Computed values

Calculations on Ru on Al's site in Al7BN8 (Cm) (an ordered alloy, on the 4b site with 4 N neighbours at a mean 1.90 Å) with r2SCAN meta-GGA yield a net atomic charge of Ru from Bader analysis, defect charge state +3 of 1.62 e, a net atomic charge of Ru from Bader analysis, defect charge state +2 of 1.43 e, a net atomic charge of Ru from Bader analysis, defect charge state +1 of 1.21 e, a net atomic charge of Ru from Bader analysis, defect charge state 0 of 0.98 e and a net atomic charge of Ru from Bader analysis, defect charge state -1 of 0.64 e.

Calculations on a Ru interstitial defect in Ge4Se3S (P-1) (alloy with ordered site occupancies) with r2SCAN+rVV10 yield a net atomic charge of Ru from Bader analysis, defect charge state +2 of 0.10 e, a net atomic charge of Ru from Bader analysis, defect charge state +1 of 0.05 e, a net atomic charge of Ru from Bader analysis, defect charge state -1 of -0.02 e and a net atomic charge of Ru from Bader analysis, defect charge state -2 of -0.11 e.